r²SCAN predicts that Mg6RhZn (I4/mmm) has a formation energy per atom of -0.18 eV atom⁻¹.